Calculated properties

Nb$_{4}$Mn in I4/m, (001) biaxial strain, ε = +3% by DFT-HSE06 => DOS within ~0.2 eV of E$_{F}$ 0.690 states/eV per atom, E$_{strained}$ − E$_{unstrained}$ 24.35 meV atom⁻¹, average in-plane stress (tensile positive) 7.758 GPa
FeCo$_{2}$Pt in P4/mmm by DFT-PBEsol => DOS within ~0.2 eV of E$_{F}$ 1.020 states/eV per atom, ⟨v$_{F}$⟩ 3.234 10⁵ m/s, electron spin polarization in an energy window around E$_{F}$ -45.48 %, G$_{VRH}$ 112.1 GPa, E$_{VRH}$ 288.4 GPa, elastic modulus C$_{11}$ 318.1 GPa
Ta$_{4}$Si$_{3}$Ge in C2/m by DFT-r2SCAN => DOS within ~0.2 eV of E$_{F}$ 0.350 states/eV per atom
HfTi$_{2}$ in P6/mmm by DFT-r2SCAN => DOS within ~0.2 eV of E$_{F}$ 0.770 states/eV per atom, ⟨v$_{F}$⟩ 2.531 10⁵ m/s, intraband plasma frequency ω$_{p}$ (isotropic average) 2.763 eV, intraband plasma frequency ω$_{p}$ (E ∥ ab) 2.837 eV, bare c-axis plasma frequency ω$_{p}$,c 2.609 eV, ρ$_{0λ}$ averaged over transport directions 18.78 10⁻¹⁶ Ω m²